Simulation summary

1. LiNaNb2O6 [Pmm2]: PBEsol G_H 65.41 GPa, E_VRH 168.1 GPa, Hill-averaged Poisson ratio 0.285, longitudinal wave velocity of the polycrystalline aggregate 7.230 km/s, v_t (polycrystal) 3.963 km/s
2. tetragonal Ru₂TaSi [#123]: PET-OMAD-S (machine-learned potential) G_H 106.6 GPa, E_VRH 281.3 GPa, second-order elastic constant C11 425.1 GPa, second-order elastic constant C12 146.2 GPa, second-order elastic constant C13 198.7 GPa, second-order elastic constant C33 403.8 GPa
3. Ti2NbSn [Ama2]: MACE-MPA-0 (machine-learned potential) G_H 47.89 GPa, E_VRH 126.9 GPa, Hill-averaged Poisson ratio 0.325, longitudinal wave velocity of the polycrystalline aggregate 5.128 km/s, v_t (polycrystal) 2.612 km/s, Θ_D (elastic) 331.4 K
4. trigonal ordered SiSe₁.₇₅S₀.₂₅ [#156]: PET-OMat-S+D3(BJ) (machine-learned potential) G_H 24.23 GPa, E_VRH 62.42 GPa, frequency of the highest optical mode at Γ in the computed cell 472.7 cm-1, mixing enthalpy with respect to P3̄m1 SiS₂ and P3̄m1 SiSe₂ 7.240 meV atom⁻¹, Hill-averaged Poisson ratio 0.288
5. orthorhombic Hg₃CdSe₂Te₂ [#35]: GAM G_H 11.98 GPa, E_VRH 31.75 GPa, Hill-averaged Poisson ratio 0.325, longitudinal wave velocity of the polycrystalline aggregate 2.662 km/s, v_t (polycrystal) 1.354 km/s, Θ_D (elastic) 137.1 K
6. tetragonal Mo₃NbTi₄N₄ [#107]: SevenNet-l3i5 (machine-learned potential) G_H 107.7 GPa, E_VRH 286.3 GPa, frequency of the highest optical mode at Γ in the computed cell 646.5 cm-1, Hill-averaged Poisson ratio 0.329, longitudinal wave velocity of the polycrystalline aggregate 7.603 km/s, v_t (polycrystal) 3.842 km/s
7. Sc2YN3 [Pmmn]: PBEsol G_H 146.1 GPa, E_VRH 350.5 GPa, Hill-averaged Poisson ratio 0.200, longitudinal wave velocity of the polycrystalline aggregate 8.830 km/s, v_t (polycrystal) 5.408 km/s, Θ_D (elastic) 771.3 K
8. rhombohedral RhAgNa₂Cl₆ [#146]: PET-OMat-S+D3(BJ) (machine-learned potential) (remark: doubtful: it relaxed to a cell whose proportions differ from the given one's by over 8%) G_H 8.19 GPa, E_VRH 21.95 GPa, second-order elastic constant C11 42.11 GPa, second-order elastic constant C12 26.20 GPa, second-order elastic constant C13 13.21 GPa, second-order elastic constant C33 27.09 GPa
9. monoclinic In₃ScSr₂O₈ [#8]: PBEsol G_H 66.29 GPa, E_VRH 172.3 GPa, frequency of the highest optical mode at Γ in the computed cell 626.3 cm-1, mixing enthalpy with respect to Cmcm SrSc₂O₄ and Cmcm SrIn₂O₄ 10.09 meV atom⁻¹, Hill-averaged Poisson ratio 0.299, longitudinal wave velocity of the polycrystalline aggregate 6.074 km/s
10. cubic GaYF₆ [#225]: PBEsol G_H 39.28 GPa, E_VRH 103.5 GPa, second-order elastic constant C11 238.1 GPa, second-order elastic constant C12 23.01 GPa, second-order elastic constant C44 16.85 GPa
11. tetragonal ordered Hf₀.₇₅Zr₀.₂₅O₂ [#121]: r2SCAN G_H 67.13 GPa, E_VRH 181.3 GPa, frequency of the highest optical mode at Γ in the computed cell 726.5 cm-1, mixing enthalpy with respect to P42/nmc HfO₂ and P42/nmc ZrO₂ 0.843 meV atom⁻¹, Hill-averaged Poisson ratio 0.350
12. monoclinic CaOBr [#12]: PET-MAD-S 1.6 (machine-learned potential) G_H 13.08 GPa, E_VRH 32.73 GPa, Hill-averaged Poisson ratio 0.251, longitudinal wave velocity of the polycrystalline aggregate 3.441 km/s, v_t (polycrystal) 1.984 km/s, Θ_D (elastic) 231.8 K
13. CaMgSi2N4 [I-4]: SevenNet-0 (machine-learned potential) G_H 62.73 GPa, E_VRH 163.8 GPa, second-order elastic constant C11 297.9 GPa, second-order elastic constant C12 92.80 GPa, second-order elastic constant C13 125.8 GPa, second-order elastic constant C33 124.8 GPa
14. tetragonal ZnMoNb₂ [#123]: PET-OMat-S (machine-learned potential) G_H 59.09 GPa, E_VRH 158.2 GPa, second-order elastic constant C11 263.8 GPa, second-order elastic constant C12 126.4 GPa, second-order elastic constant C13 120.0 GPa, second-order elastic constant C33 217.4 GPa
15. HfZrO [P3m1]: MACE-MPA-0 (machine-learned potential) G_H 71.28 GPa, E_VRH 188.6 GPa, second-order elastic constant C11 287.2 GPa, second-order elastic constant C12 135.1 GPa, second-order elastic constant C13 127.1 GPa, second-order elastic constant C33 248.9 GPa
16. tetragonal Al₂ZnW [#119]: PET-OMat-S (machine-learned potential) G_H 103.3 GPa, E_VRH 249.7 GPa, second-order elastic constant C11 251.1 GPa, second-order elastic constant C12 110.6 GPa, second-order elastic constant C13 69.35 GPa, second-order elastic constant C33 284.4 GPa
17. Ga2Al2BAs5 [R3m]: GFN1-xTB (tight binding) G_H 30.51 GPa, E_VRH 80.42 GPa, second-order elastic constant C11 114.8 GPa, second-order elastic constant C12 57.08 GPa, second-order elastic constant C13 43.82 GPa, second-order elastic constant C33 144.1 GPa
18. orthorhombic ordered Ga₀.₄Al₀.₆P [#44]: PBEsol G_H 48.42 GPa, E_VRH 122.3 GPa, Hill-averaged Poisson ratio 0.263, empirical Vickers hardness estimate 7.312 GPa, longitudinal wave velocity of the polycrystalline aggregate 7.009 km/s
19. hexagonal CoMoP [#189]: MACE-MPA-0 (machine-learned potential) G_H 117.8 GPa, E_VRH 311.8 GPa, second-order elastic constant C11 481.3 GPa, second-order elastic constant C12 206.9 GPa, second-order elastic constant C13 244.2 GPa, second-order elastic constant C33 328.9 GPa
20. monoclinic NiRhHg₂Mg₂ [#5]: PET-OMat-S (machine-learned potential) G_H 38.36 GPa, E_VRH 98.84 GPa, frequency of the highest optical mode at Γ in the computed cell 299.4 cm-1, mixing enthalpy with respect to I422 Mg₄RhNi and I422 Hg₄RhNi -78.22 meV atom⁻¹, Hill-averaged Poisson ratio 0.288, longitudinal wave velocity of the polycrystalline aggregate 3.906 km/s
21. CuHg2GaTe4 [I-42m]: PET-OMat-S (machine-learned potential) G_H 16.82 GPa, E_VRH 44.12 GPa, second-order elastic constant C11 52.69 GPa, second-order elastic constant C12 30.87 GPa, second-order elastic constant C13 33.15 GPa, second-order elastic constant C33 51.68 GPa
22. rhombohedral NiCo₃La₂ [#166]: MACE-MPA-0 (machine-learned potential) G_H 15.63 GPa, E_VRH 44.68 GPa, second-order elastic constant C11 137.2 GPa, second-order elastic constant C12 105.1 GPa, second-order elastic constant C13 86.28 GPa, second-order elastic constant C33 127.5 GPa
23. tetragonal NiPdNbTa [#99]: PET-OMat-S (machine-learned potential) G_H 53.04 GPa, E_VRH 145.4 GPa, second-order elastic constant C11 223.4 GPa, second-order elastic constant C12 199.1 GPa, second-order elastic constant C13 148.8 GPa, second-order elastic constant C33 253.9 GPa
24. orthorhombic K₂TeS₂ [#36]: PET-OMat-S (machine-learned potential) G_H 5.77 GPa, E_VRH 15.41 GPa, Hill-averaged Poisson ratio 0.334, longitudinal wave velocity of the polycrystalline aggregate 2.814 km/s, v_t (polycrystal) 1.404 km/s, Θ_D (elastic) 149.9 K